We ran HSE06 on a random alloy of (Fe0.625In0.375)2O3 [R-3c] and found that its calculated band gap is 3.4 eV.

When the (100) surface of IrAs3 [Im-3] (ending in half a plane of As over As and Ir) is calculated with r²SCAN, the vacuum work function is 5.1 eV.

We ran r²SCAN on the (001) surface of Cu1 Mg2 [Fddd] (top layer a half-occupied layer of Mg, then Mg) and found that its isotropic surface stress f (tensile positive) is 0.8 N/m.

When vacancy-mediated Sc diffusion on the Zn sublattice in zinc-blende ZnS [F-43m] (singly negative) is calculated with HSE06, the 3D migration barrier is 1.40 eV and the highest transition-state energy among solute hops is 0.48 eV.

When the (001) surface of Ge2 Sc5 Te2 [Cmce] (top layer 2 Sc, then Ge) is calculated with r²SCAN, the vacuum work function is 3.0 eV.

When the (001) surface of Ca2 Fe1 Mn1 O5 [Pnma] (top layer 2 O, then O, from the bulk band edges) is calculated with HSE06, the ionization potential (IP) is 6.4 eV.

We ran r²SCAN on the (100) surface of Ca1 O6 W2 [Pmn21] (top layer a half-occupied layer of CaO2, then 2 O) and found that its vertical relaxation of surface oxygen (negative towards the centre of the slab) is -0.01 Å and its vertical relaxation of surface calcium (negative towards the centre of the slab) is -0.17 Å.

We ran r²SCAN on the (001) surface of YTaO4 [P21/c] (ending in O over O and YTa) and found that its calculated E_gap at the surface is 3.09 eV.

When O12 Ru1 Y6 [R-3] is calculated with r²SCAN, the closest Ru–O contact distance is 1.94 Å and the closest Y–O contact distance is 2.18 Å.

When the (101) surface of Ba1 Br1 H1 O1 [Pnma] (top layer Br, then H, from the bulk band edges) is calculated with r²SCAN, the ionization potential (IP) is 6.3 eV.

When a N substitutional on O in sodalite-type Ca4Al6O13 (24g (0.14, 0.14, 0.41)) is calculated with r²SCAN with HSE06 band edges, the photoluminescence linewidth at 300 K for recombination of a valence-band hole with the defect in charge state -1 is 0.75 eV.

When a self-trapped electron in Ag1 Al1 Te2 [I-42d] is calculated with r²SCAN+rVV10 (remark: no self-trapped carrier was found), the polaron binding energy is 0.00 eV.

We ran r²SCAN on a self-trapped electron in O9 V2 Zn4 [P21] and found that its polaron binding energy is 0.64 eV, its trap level below the conduction band edge is 1.59 eV, its lattice distortion energy is 0.95 eV and its activation energy for hopping is 0.33 eV.

When the (01-11) surface of F6 K1 Na1 Th1 [P-3] (top layer F, then KF2, from the bulk band edges) is calculated with r²SCAN, the EA is 1.5 eV.

We ran r²SCAN with HSE06 band edges on O vacancy in BaNdGaO4 [P212121] (site 4a at 0.24 0.45 0.3) (remark: further charges may be stable) and found that its photoluminescence linewidth at 300 K for recombination of a valence-band hole with the defect in charge state 0 is 0.65 eV.

When a self-trapped electron in Bi2 O7 Ti2 [C2/m] is calculated with r²SCAN, the polaron binding energy is 0.31 eV, the trap level below the conduction band edge is 1.15 eV, the lattice distortion energy is 0.84 eV and the activation energy for hopping is 0.26 eV.